We ran hybrid DFT (HSE06) on B2PAs (space group I-42d) and found that its ΔH_f is -0.30 eV atom⁻¹.
We ran DFT (PBEsol) on Ba5Zn4Ga (space group P4/mmm, No. 123) and found that its ΔH_f is -0.17 eV atom⁻¹.
We ran MACE-MPA-0 (machine-learned potential) on Pd2CoNiSb8 (space group P-1, No. 2) and found that its ΔH_f is -0.24 eV atom⁻¹.
When Y4Sc3 (space group I4/mmm, No. 139) is calculated with PET-OMAD-S (machine-learned potential), the ΔH_f is 0.06 eV atom⁻¹.
When LaPdGa2Si (space group Imm2, No. 44) is calculated with optB88-vdW (remark: doubtful: it includes the strain energy of another functional's geometry), the ΔH_f is -0.67 eV atom⁻¹.
We ran DFT (r2SCAN) on GaB2As2Sb (space group Imm2, No. 44) and found that its ΔH_f is 0.09 eV atom⁻¹.
When Fe2Co3Pd (space group P3m1, No. 156) is calculated with DFT (PBEsol), the ΔH_f is 0.11 eV atom⁻¹.
We ran hybrid DFT (HSE06) on SnZrBr6 (space group R-3, No. 148) and found that its ΔH_f is -1.31 eV atom⁻¹.
When ordered LaTe0.75S1.25 (space group P2, No. 3) is calculated with DFT (PBEsol), the ΔH_f is -1.69 eV atom⁻¹.
When La6CN2 (space group P-1, No. 2) is calculated with DFT (LDA) (remark: doubtful: it includes the strain energy of another functional's geometry), the ΔH_f is -0.73 eV atom⁻¹.
We ran SCAN on HfZrTi2As2 (space group Cmcm, No. 63) (remark: doubtful: it includes the strain energy of another functional's geometry) and found that its ΔH_f is -1.03 eV atom⁻¹.
When Ag2SnS2Te (space group Cmc21, No. 36) is calculated with hybrid DFT (HSE06), the ΔH_f is -0.28 eV atom⁻¹.
We ran DFT (PBEsol) on Ir8AgPtCu2 (space group Imm2, No. 44) and found that its ΔH_f is 0.25 eV atom⁻¹.
We ran r2SCAN+SOC on Sc2Sb (space group P4/nmm, No. 129) (remark: doubtful: it includes the strain energy of another functional's geometry) and found that its ΔH_f is -0.91 eV atom⁻¹.
When Zr3PdNi3P4 (space group Pm, No. 6) is calculated with DFT (PBEsol), the ΔH_f is -1.07 eV atom⁻¹.
We ran DFT (PBEsol) on InAl4PSb4 (space group I-4, No. 82) and found that its ΔH_f is -0.17 eV atom⁻¹.
When ordered InP0.2As0.8 (space group Imm2, No. 44) is calculated with DFT (r2SCAN), the ΔH_f is -0.39 eV atom⁻¹.
When Ta4N5 (space group I4/m) is calculated with DFT (PBEsol), the ΔH_f is -1.26 eV atom⁻¹.
When Y2Ag2Mg2Ga (space group Cm) is calculated with hybrid DFT (HSE06), the ΔH_f is -0.33 eV atom⁻¹.
When irarsite (IrAsS) (space group P213, No. 198) is calculated with DFT (r2SCAN), the ΔH_f is -0.71 eV atom⁻¹.
We ran MACE-MPA-0 (machine-learned potential) on Ru7Rh2Pt5 (space group P3m1, No. 156) and found that its ΔH_f is 0.01 eV atom⁻¹.
When a nanosheet of ordered MoS1.2Se0.8 (space group Cm, No. 8) (1 monolayer) is calculated with r2SCAN+D3(BJ)-ATM (remark: doubtful: it includes the strain energy of another functional's geometry), the ΔH_f is -0.88 eV atom⁻¹.
We ran DFT (PBEsol) on Ta5Ru (space group Cmmm, No. 65) and found that its ΔH_f is -0.17 eV atom⁻¹.
When SrPtGa3 (space group I4mm, No. 107) is calculated with DFT (PBEsol), the ΔH_f is -0.68 eV atom⁻¹.
When BeZn4S5 (space group R3m) is calculated with DFT (r2SCAN), the ΔH_f is -1.02 eV atom⁻¹.
We ran DFT (PBEsol) on Eu2Co3RuSi4 (space group C222, No. 21) and found that its ΔH_f is -0.77 eV atom⁻¹.
We ran hybrid DFT (HSE06) on Ni3AgCu2Al8 (space group Pm, No. 6) and found that its ΔH_f is -0.22 eV atom⁻¹.
We ran r2SCAN+SOC on Hf4Ta4Ga3Si (space group P2, No. 3) (remark: doubtful: it includes the strain energy of another functional's geometry) and found that its ΔH_f is -0.48 eV atom⁻¹.
When Ga3Al2N3As2 (space group R3m) is calculated with DFT (PBEsol), the ΔH_f is -0.35 eV atom⁻¹.
We ran DFT (r2SCAN) on ordered Hf0.625Zr0.375N (space group P2/m, No. 10) and found that its ΔH_f is -2.00 eV atom⁻¹.
We ran hybrid DFT (HSE06) on Hf2ZrIrAu2Al3 (space group Amm2, No. 38) (remark: doubtful: it includes the strain energy of another functional's geometry) and found that its ΔH_f is -0.85 eV atom⁻¹.
When TaMoS3Te (space group P2/m, No. 10) is calculated with r2SCAN+SOC (remark: doubtful: it includes the strain energy of another functional's geometry), the ΔH_f is -0.88 eV atom⁻¹.